Boltzmann equation in PET-MAD, on a structure that the potential relaxed and DFT didn't run on BeNaP (space group P-6m2, #187), temperature: 300 finished: mean lattice thermal conductivity at 300 K by the Boltzmann equation in a learned potential = 18.19 W/(m K), lattice thermal conductivity in its best direction at 300 K by the Boltzmann equation in a learned potential = 24.09 W/(m K), lattice thermal conductivity in its worst direction at 300 K by the Boltzmann equation in a learned potential = 6.40 W/(m K), ratio of the best direction's lattice thermal conductivity to the worst's at 300 K by the Boltzmann equation in a learned potential = 3.76, mean lattice thermal conductivity with one isotope of each element at 300 K by the Boltzmann equation in a learned potential = 18.19 W/(m K), mean width of the phonons, as a share of their frequency, at 300 K by the Boltzmann equation in a learned potential = 0.90 %
Boltzmann equation in PET-MAD, on a structure that the potential relaxed and DFT didn't run on ordered Ga0.5Al0.5N (space group P3m1, #156), temperature: 300 finished: mean lattice thermal conductivity at 300 K by the Boltzmann equation in a learned potential = 123.30 W/(m K), lattice thermal conductivity in its best direction at 300 K by the Boltzmann equation in a learned potential = 148.56 W/(m K), lattice thermal conductivity in its worst direction at 300 K by the Boltzmann equation in a learned potential = 72.76 W/(m K), ratio of the best direction's lattice thermal conductivity to the worst's at 300 K by the Boltzmann equation in a learned potential = 2.04, mean lattice thermal conductivity with one isotope of each element at 300 K by the Boltzmann equation in a learned potential = 134.33 W/(m K), mean width of the phonons, as a share of their frequency, at 300 K by the Boltzmann equation in a learned potential = 0.23 %
Boltzmann equation in PET-MAD, on a structure that the potential relaxed and DFT didn't run on LiIn3GaP3TeS (space group Imm2), temperature: 300 finished: mean lattice thermal conductivity at 300 K by the Boltzmann equation in a learned potential = 15.52 W/(m K), lattice thermal conductivity in its best direction at 300 K by the Boltzmann equation in a learned potential = 20.73 W/(m K), lattice thermal conductivity in its worst direction at 300 K by the Boltzmann equation in a learned potential = 6.17 W/(m K), ratio of the best direction's lattice thermal conductivity to the worst's at 300 K by the Boltzmann equation in a learned potential = 3.36, mean lattice thermal conductivity with one isotope of each element at 300 K by the Boltzmann equation in a learned potential = 16.09 W/(m K), mean width of the phonons, as a share of their frequency, at 300 K by the Boltzmann equation in a learned potential = 0.54 %
Boltzmann equation in PET-MAD, on a structure that the potential relaxed and DFT didn't run on Be2BPN4 (space group I-4, #82), temperature: 300 finished: mean lattice thermal conductivity at 300 K by the Boltzmann equation in a learned potential = 259.31 W/(m K), lattice thermal conductivity in its best direction at 300 K by the Boltzmann equation in a learned potential = 263.94 W/(m K), lattice thermal conductivity in its worst direction at 300 K by the Boltzmann equation in a learned potential = 256.99 W/(m K), ratio of the best direction's lattice thermal conductivity to the worst's at 300 K by the Boltzmann equation in a learned potential = 1.03, mean lattice thermal conductivity with one isotope of each element at 300 K by the Boltzmann equation in a learned potential = 270.10 W/(m K), mean width of the phonons, as a share of their frequency, at 300 K by the Boltzmann equation in a learned potential = 0.11 %
Boltzmann equation in PET-MAD, on a structure that the potential relaxed and DFT didn't run on ZrSnO4 (space group Pmn21), temperature: 300, grain: 20 finished: mean lattice thermal conductivity at 300 K by the Boltzmann equation in a learned potential = 20.66 W/(m K), lattice thermal conductivity in its best direction at 300 K by the Boltzmann equation in a learned potential = 28.53 W/(m K), lattice thermal conductivity in its worst direction at 300 K by the Boltzmann equation in a learned potential = 16.01 W/(m K), ratio of the best direction's lattice thermal conductivity to the worst's at 300 K by the Boltzmann equation in a learned potential = 1.78, mean lattice thermal conductivity with one isotope of each element at 300 K by the Boltzmann equation in a learned potential = 21.20 W/(m K), mean width of the phonons, as a share of their frequency, at 300 K by the Boltzmann equation in a learned potential = 1.33 %
Boltzmann equation in PET-MAD, on a structure that the potential relaxed and DFT didn't run on CuAgB2Se4 (space group P222_1, #17), temperature: 300 finished: mean lattice thermal conductivity at 300 K by the Boltzmann equation in a learned potential = 1.54 W/(m K), lattice thermal conductivity in its best direction at 300 K by the Boltzmann equation in a learned potential = 1.61 W/(m K), lattice thermal conductivity in its worst direction at 300 K by the Boltzmann equation in a learned potential = 1.47 W/(m K), ratio of the best direction's lattice thermal conductivity to the worst's at 300 K by the Boltzmann equation in a learned potential = 1.10, mean lattice thermal conductivity with one isotope of each element at 300 K by the Boltzmann equation in a learned potential = 1.61 W/(m K), mean width of the phonons, as a share of their frequency, at 300 K by the Boltzmann equation in a learned potential = 3.09 %
Boltzmann equation in PET-MAD, on a structure that the potential relaxed and DFT didn't run on ZnYAsO (space group R-3m, #166), temperature: 300 finished: mean lattice thermal conductivity at 300 K by the Boltzmann equation in a learned potential = 5.34 W/(m K), lattice thermal conductivity in its best direction at 300 K by the Boltzmann equation in a learned potential = 6.00 W/(m K), lattice thermal conductivity in its worst direction at 300 K by the Boltzmann equation in a learned potential = 4.01 W/(m K), ratio of the best direction's lattice thermal conductivity to the worst's at 300 K by the Boltzmann equation in a learned potential = 1.49, mean lattice thermal conductivity with one isotope of each element at 300 K by the Boltzmann equation in a learned potential = 5.39 W/(m K), mean width of the phonons, as a share of their frequency, at 300 K by the Boltzmann equation in a learned potential = 2.70 %
Boltzmann equation in PET-MAD, on a structure that the potential relaxed and DFT didn't run on LuCuO2 (space group R-3m), temperature: 300 finished: mean lattice thermal conductivity at 300 K by the Boltzmann equation in a learned potential = 16.47 W/(m K), lattice thermal conductivity in its best direction at 300 K by the Boltzmann equation in a learned potential = 17.56 W/(m K), lattice thermal conductivity in its worst direction at 300 K by the Boltzmann equation in a learned potential = 15.93 W/(m K), ratio of the best direction's lattice thermal conductivity to the worst's at 300 K by the Boltzmann equation in a learned potential = 1.10, mean lattice thermal conductivity with one isotope of each element at 300 K by the Boltzmann equation in a learned potential = 16.62 W/(m K), mean width of the phonons, as a share of their frequency, at 300 K by the Boltzmann equation in a learned potential = 1.40 %